Computed values

Compound & Case & Functional & Remark & Minimum energy thermochemically required for the reaction at 0 K [eV] \\
\hline
gas-phase ion-pair dissociation e⁻ + VCl$_{2}$ → VCl⁺ + Cl⁻ + e⁻ & - & r²SCAN-D4//ωB97X-D3(BJ) & not checked against measurements & 8.75 \\
gas-phase dissociative electron attachment e⁻ + BCl3(SMe2) → BCl3⁻ + Me2S & - & r²SCAN-D4//ωB97X-D3(BJ) & not checked against measurements & 0.02 \\
gas-phase ion-pair dissociation e⁻ + SbHBr$_{2}$ → SbBr$_{2}$⁺ + H⁻ + e⁻ & - & PBE0-D3(BJ)//ωB97X-D3(BJ) & not checked against measurements & 9.98 \\
the gas-phase dissociative electron attachment e⁻ + BO2 → BO⁻ + O & - & B2GP-PLYP-D3(BJ)//ωB97X-D3(BJ) & not checked against measurements & 2.96 \\
the gas-phase ion-pair formation e⁻ + Rh(O2CH)3 → Rh(O2CH)2⁻ + O2CH⁺ (rearranged) + e⁻ & - & B2GP-PLYP-D3(BJ)//ωB97X-D3(BJ) & not checked against measurements & 8.46 \\
the gas-phase dissociative electron attachment e⁻ + HfClBr2 → HfClBr⁻ + Br & - & B2GP-PLYP-D3(BJ)//ωB97X-D3(BJ) & not checked against measurements & 3.17 \\
loss of neutral GeCl$_{3}$ on electron ionization of gaseous GeCl$_{3}$(NSi$_{2}$H$_{6}$) to leave a rearranged NSi$_{2}$H$_{6}$⁺ cation and 2 free electrons & - & PBE0-D3(BJ)//ωB97X-D3(BJ) & not checked against measurements & 9.54 \\
gas-phase dissociative ionization e⁻ + HNsBu2 → NsBu2⁺ (rearranged) + H + 2 e⁻ & parent molecule: di-sec-butylamine & PBE0-D3(BJ)//ωB97X-D3(BJ) & - & 8.29 \\
gas-phase dissociative ionization e⁻ + AlMe(nBu) → AlMe⁺ + nBu + 2 e⁻ & - & ωB97M-V//ωB97X-D3(BJ) & not checked against measurements & 9.29 \\
dissociative electron attachment to gas-phase SnH$_{2}$(NH$_{2}$) yielding H⁻ and SnH(NH$_{2}$) & - & CCSD(T)//ωB97X-D3(BJ) & not checked against measurements & 0.72 \\
gas-phase dissociative electron attachment e⁻ + SiF3(NHtBu) → SiF2(NHtBu)⁻ + F & - & PBE0-D3(BJ)//ωB97X-D3(BJ) & not checked against measurements & 5.17 \\
gas-phase dissociative electron attachment e⁻ + Si(iBu)Cl2 → Si(iBu)Cl⁻ + Cl & - & PBE0-D3(BJ)//ωB97X-D3(BJ) & not checked against measurements & 2.54 \\
the gas-phase ion-pair formation e⁻ + EtNH2 → NHEt⁺ (rearranged) + H⁻ + e⁻ & parent molecule: ethylamine & ωB97M-V//ωB97X-D3(BJ) & not checked against measurements & 8.71 \\
electron-induced breakup of a free C$_{6}$F$_{14}$ molecule into structurally rearranged CF$_{3}$CF$_{2}$CFCF$_{2}$CF$_{2}$CF$_{3}$⁺, a neutral fluorine atom and 2 outgoing electrons & parent molecule: perfluorohexane & B2GP-PLYP-D3(BJ)//ωB97X-D3(BJ) & this method's mean absolute error is over its lab check's limit & 14.07 \\
the gas-phase dissociative ionization e⁻ + InMe(Me-amd) → In(Me-amd) + CH3⁺ + 2 e⁻ & Me-amd: N,N'-dimethylacetamidinato & r²SCAN-D4//ωB97X-D3(BJ) & not checked against measurements & 11.02 \\
the gas-phase dissociative ionization e⁻ + ZrCp(NMe2)2 → Zr(NMe2)2⁺ + Cp + 2 e⁻ & - & PBE0-D3(BJ)//ωB97X-D3(BJ) & not checked against measurements & 9.80 \\